crystal, symmetry, system, functional, remark, result
single Zn adatom on substrate-free graphene with a Stone-Wales defect, -, where it lands, r2SCAN+rVV10, this method missed its lab check, distance from the sheet's mid-plane 3.16 Å
an adlayer of CH2CHCH2 on Mo(321), -, 1.11 nm² cell, optB88-vdW//rev-vdW-DF2, -, "adsorbate formation energy averaged over the layer, 0.9 nm⁻², with chemical potentials set by CH4(g) and H2(g) 1.06 eV; adsorbate formation energy averaged over the layer, 1.8 nm⁻², with chemical potentials set by CH4(g) and H2(g) 1.06 eV; adsorbate formation energy averaged over the layer, 2.7 nm⁻², with chemical potentials set by CH4(g) and H2(g) 1.22 eV; adsorbate formation energy averaged over the layer, 3.6 nm⁻², with chemical potentials set by CH4(g) and H2(g) 1.32 eV; adsorbate formation energy averaged over the layer, 4.5 nm⁻², with chemical potentials set by CH4(g) and H2(g) 1.74 eV; adsorbate formation energy averaged over the layer, 5.4 nm⁻², with chemical potentials set by CH4(g) and H2(g) 2.09 eV"
"Si(100)-(2×1):H,OH (one OH and one H per dimer, every OH on the same side of the row) after substituting Cl for 1.7 OH per nm²", -, 1.18 nm² cell, RPBE//r2SCAN+rVV10, r2SCAN+rVV10 missed its lab check on level shifts, "vacuum-level shift ΔE_vac from the unmodified surface, with the slab-interior potential as reference 0.61 eV"
low-density a-InGaZnO4 (ρ = 5.24 g/cm³), -, "In atom (bonded to 6 O; 3.60 Å from the defect) at interstitial H (charge -1; as H on metal; nearest metals Ga at 1.6 Å, Zn at 1.8 Å, Ga at 3.0 Å, Zn at 3.2 Å and Ga at 3.3 Å)", LAK on r2SCAN geometries, "such values missed their lab check, which had only other elements; a learned potential made the glass; usually not the lowest form at this charge; the sign means little, as η is near 1", C_Q (e²qQ/h) of ¹¹⁵In -142 MHz
Ta at the coincidence interface of Cu(111) with bcc Ta(110), -, "substituting on the most compressed Cu site, one solute atom per 0.78 nm², matched at 14:10 surface cells, rotated by 10.2°, Ta strained by 3.1% and -2.7%", r2SCAN, "not checked against measurements; an idealized interface, with no sites tried inside the Ta", E_seg vs. substitutional solute in bulk Cu (E_seg < 0: segregation favored) -0.10 eV
o-hafnium(IV) oxide, Pca21, "F(O)–Vac(O) complex, in its lowest form at each charge", r2SCAN, not checked against measurements, "relaxation volume in charge state +1 with the Fermi level at the valence band maximum -1.7 Å3; charge-state +1 relaxation volume, Fermi level pinned to the conduction band edge 0.1 Å3; strain derivative of the defect formation energy, dE_f/dε, for biaxial tension in the (001) plane, q = +1, EF at the VBM 10 meV/%; dE_f/dε (uniaxial stress ∥ [100], tensile ε > 0, q = +1, EF = E_VBM) -11 meV/%"
tin-doped Si3Ge (P-4m2) containing 3.8×10²⁰ cm⁻³ of substitutional Sn_Ge (3.12% of that sublattice), -, "ordered alloy, periodic array of neutral dopants, at the undoped r2SCAN lattice, no spin-orbit coupling", HSE06 on r2SCAN geometries, not checked against measurements, Ω_cell × rms electron–dopant matrix element Mkk′ for k and k′ 0.57 Å⁻¹ apart at 0.21 eV from the band edge 3 eV Å³
"H adsorbed on clean W(110), coverage 4.7 nm⁻²", -, "reaction 1/2 H2(g) → H(surface), 0.85 nm² cell", RPBE//r2SCAN+rVV10, r2SCAN+rVV10 missed its lab check, mean reaction energy between zero coverage and this coverage -0.61 eV; average reaction energy from 3.5 per nm² to this coverage -0.58 eV